Calculated properties

Au3In (Pm-3m) by PBEsol => D(E) averaged from about 0.2 eV below to about 0.2 eV above E_F 0.314 states/eV per atom, Fermi-surface average of v_F 11.62 10⁵ m/s
tetragonal Ba₃LaC₄ (#139) by PBEsol (remark: doubtful: a missing or small moment may come from starting with too little spin, or none) => D(E) averaged from about 0.2 eV below to about 0.2 eV above E_F 0.926 states/eV per atom
tetragonal TaRh (#123), on the lattice of TaPt by BEEF-vdW => D(E) averaged from about 0.2 eV below to about 0.2 eV above E_F 0.864 states/eV per atom, Fermi-surface average of v_F 5.998 10⁵ m/s
orthorhombic TaGeSi (#43) by r2SCAN+rVV10 => D(E) averaged from about 0.2 eV below to about 0.2 eV above E_F 0.257 states/eV per atom
Fe2Si (P-3m1), -0.5% biaxial strain in the (0001) plane by WC => D(E) averaged from about 0.2 eV below to about 0.2 eV above E_F 0.557 states/eV per atom, spin polarization P close to the Fermi level 59.22 %, max. atomic spin moment m_s 2.506 μB
CuIn2 (P4/nmm), on the lattice of AuIn2 by vdW-DF-C09 => D(E) averaged from about 0.2 eV below to about 0.2 eV above E_F 0.424 states/eV per atom
Zr4C2SbTe (P-6m2) by rVV10 => D(E) averaged from about 0.2 eV below to about 0.2 eV above E_F 0.410 states/eV per atom
tetragonal Cd₂SnSiSb₄ (#121) by PBEsol+D3(BJ) => D(E) averaged from about 0.2 eV below to about 0.2 eV above E_F 0.166 states/eV per atom
trigonal TaWSe₃Te (#156), -1.5% biaxial strain in the (0001) plane by HSE06 => D(E) averaged from about 0.2 eV below to about 0.2 eV above E_F 0.435 states/eV per atom
ZrSi2 (I4/mmm) by LDA (VWN) => D(E) averaged from about 0.2 eV below to about 0.2 eV above E_F 0.786 states/eV per atom, Fermi-surface average of v_F 4.703 10⁵ m/s
TiZrWN3 (P-6) by LDA => D(E) averaged from about 0.2 eV below to about 0.2 eV above E_F 0.532 states/eV per atom
Ti2RhPtGa2 (P-6m2), +0.8% biaxial strain in the (0001) plane by BLYP => D(E) averaged from about 0.2 eV below to about 0.2 eV above E_F 0.621 states/eV per atom, strain energy E_s 1.619 meV per atom, ⟨σ_∥⟩ (tension positive) 2.094 GPa
tetragonal Pd₅InP (#123), on the lattice of Ni5InP by r2SCAN+rVV10 => D(E) averaged from about 0.2 eV below to about 0.2 eV above E_F 0.101 states/eV per atom
tetragonal W₃Si₄ (#139) by LDA => D(E) averaged from about 0.2 eV below to about 0.2 eV above E_F 0.169 states/eV per atom
α′-Ag₃In, +1% uniaxial strain along [111] by HSE06 => D(E) averaged from about 0.2 eV below to about 0.2 eV above E_F 0.245 states/eV per atom, Fermi-surface average of v_F 14.19 10⁵ m/s
rhombohedral Na₂CuSnCl₆ (#146) by optB88-vdW => D(E) averaged from about 0.2 eV below to about 0.2 eV above E_F 0.210 states/eV per atom